## LuRu3Ge2 in P6/mmm
r2SCAN meta-GGA results
magnetization M: 0.17 μB/atom

## MoTcCl7 in C2/m
r²SCAN+U+rVV10 results
formation energy: -1.11 eV per atom

## Au2Sn3Sb in R-3
r2SCAN meta-GGA results
formation energy: -0.05 eV per atom

## K2AuSb in Cmcm
DFT (PBE) results
volume: 35.1 Å³/atom

## FeAl3O6 in R3
r²SCAN+U results
volume: 8.9 Å³/atom

## Ti3BN in Cmcm
r2SCAN meta-GGA results
G-modulus: 148 GPa
Young's modulus of elasticity: 358 GPa

## Sr3CdBr8 in R-3m
a fit to the RPA's screening (on r²SCAN's bands) results
inverse screening length: 1.20 Å⁻¹

## Li8Sb2Te in I4/mmm
DFT (PBEsol) results
formation energy: -0.74 eV per atom